Calculated properties

With LAK on r²SCAN geometries, we obtain for a Zn atom (bonded to 4 O at 1.91 to 2.16 Å) in non-crystalline InGaZnO$_4$ formed by cooling at 270 kelvin per picosecond (sample 5, generated by quenching, no defect introduced) (remark: such values missed their lab check; a learned potential made the glass) a zinc-67 quadrupolar coupling C_Q of 19.0 MHz.